Calculated properties

We ran ωB97X-D3(BJ) on gaseous InMe2Br (name: bromodimethylindium) and found that its zero-point energy is 1.968 eV.

We ran ωB97X-D3(BJ) on gaseous ZnBrI (name: bromoiodozinc) and found that its zero-point energy is 0.045 eV.

When gaseous S(OMe)2 (name: dimethoxosulfur) is calculated with ωB97X-D3(BJ), the zero-point energy is 2.345 eV.

We ran ωB97X-D3(BJ) on gaseous VOCl⁺ (doublet, cation of: chlorooxovanadium) and found that its zero-point energy is 0.122 eV.

We ran ωB97X-D3(BJ) on gaseous V(SH)4⁺ (singlet, cation of: tetrakis(sulfanyl)vanadium) and found that its zero-point energy is 1.043 eV.

When gaseous Mo(MeCp)(NO) (name: (methylcyclopentadienyl)(nitrosyl)molybdenum) is calculated with ωB97X-D3(BJ) (remark: a ground state's spin is unsure), the zero-point energy is 3.271 eV.

When gaseous SiMe2(NCO)⁻ (singlet, anion of: (isocyanato)dimethylsilicon) is calculated with ωB97X-D3(BJ), the zero-point energy is 2.337 eV.

We ran ωB97X-D3(BJ) on gaseous Zr(MeCp)Me (name: methyl(methylcyclopentadienyl)zirconium) and found that its zero-point energy is 3.942 eV.

When gaseous CHI2⁺ (singlet, cation of: diiodomethyl radical) is calculated with ωB97X-D3(BJ), the zero-point energy is 0.419 eV.

When gaseous TiF4(AsH3)⁺ (doublet, in loosely held pieces, cation of: (arsine)tetrafluorotitanium) is calculated with ωB97X-D3(BJ), the zero-point energy is 0.912 eV.

We ran ωB97X-D3(BJ) on gaseous SnFI (name: fluoroiodotin) and found that its zero-point energy is 0.059 eV.

We ran ωB97X-D3(BJ) on gaseous Rh(CNMe)⁻ (singlet, anion of: (methyl isocyanide)rhodium) and found that its zero-point energy is 1.261 eV, its lowest harmonic wavenumber is 72 cm-1 and its highest harmonic wavenumber is 3070 cm-1.

We ran ωB97X-D3(BJ) on gaseous Ge(SH) (name: (sulfanyl)germanium) and found that its zero-point energy is 0.235 eV.

When gaseous GaF(OH)⁻ (singlet, anion of: fluoro(hydroxo)gallium) is calculated with ωB97X-D3(BJ), the zero-point energy is 0.386 eV.

We ran ωB97X-D3(BJ) on gaseous H2CS (name: thioformaldehyde) and found that its zero-point energy is 0.683 eV.

We ran ωB97X-D3(BJ) on gaseous SnHMe2 (name: hydridodimethyltin) and found that its zero-point energy is 2.130 eV.

When gaseous Ga(NH2)2⁺ (singlet, cation of: diamidogallium) is calculated with ωB97X-D3(BJ), the zero-point energy is 1.374 eV, the lowest harmonic wavenumber is 134 cm-1 and the highest harmonic wavenumber is 3700 cm-1.

When gaseous W(NMe2) (name: (dimethylamido)tungsten) is calculated with ωB97X-D3(BJ), the zero-point energy is 2.238 eV.

We ran ωB97X-D3(BJ) on gaseous Ru(allyl)Cl(CO)⁺ (doublet, cation of: (allyl)(carbonyl)chlororuthenium) and found that its zero-point energy is 2.235 eV.

We ran ωB97X-D3(BJ) on gaseous Si(OMe)⁻ (triplet, anion of: methoxosilicon) and found that its zero-point energy is 1.113 eV, its lowest harmonic wavenumber is 102 cm-1 and its highest harmonic wavenumber is 3026 cm-1.

When gaseous TeH(OEt) (name: ethoxohydridotellurium) is calculated with ωB97X-D3(BJ), the zero-point energy is 2.099 eV.

We ran ωB97X-D3(BJ) on gaseous LaCl2I (name: dichloroiodolanthanum) and found that its zero-point energy is 0.061 eV.

We ran ωB97X-D3(BJ) on gaseous TaHF⁺ (triplet, cation of: fluorohydridotantalum) and found that its zero-point energy is 0.205 eV.

When gaseous MoO2Cl(OiPr)⁺ (doublet, cation of: chloro(isopropoxo)dioxomolybdenum) is calculated with ωB97X-D3(BJ) (remark: the ion is at best metastable), the zero-point energy is 2.832 eV.

When gaseous Al(dmae) (name: (2-dimethylaminoethoxo)aluminium) is calculated with ωB97X-D3(BJ), the zero-point energy is 3.978 eV.

We ran ωB97X-D3(BJ) on gaseous Mn(CO)3⁺ (quintet, cation of: tricarbonylmanganese) and found that its zero-point energy is 0.593 eV, its lowest harmonic wavenumber is 31 cm-1 and its highest harmonic wavenumber is 2307 cm-1.

We ran ωB97X-D3(BJ) on gaseous Pt(CO)2(SMe2)⁻ (doublet, anion of: dicarbonyl(dimethyl sulfide)platinum) and found that its zero-point energy is 2.520 eV.

When gaseous Cu(OiPr) (name: isopropoxocopper) is calculated with ωB97X-D3(BJ), the zero-point energy is 2.653 eV.

We ran ωB97X-D3(BJ) on gaseous NbMe2⁺ (triplet, cation of: dimethylniobium) and found that its zero-point energy is 1.838 eV.

We ran ωB97X-D3(BJ) on gaseous ZnEt2(thf)⁺ (doublet, cation of: diethyl(tetrahydrofuran)zinc) and found that its zero-point energy is 6.743 eV.

We ran ωB97X-D3(BJ) on gaseous IrO3⁺ (singlet, cation of: iridium trioxide) and found that its zero-point energy is 0.250 eV.

We ran ωB97X-D3(BJ) on gaseous GaOCl (name: chlorooxogallium) and found that its zero-point energy is 0.109 eV.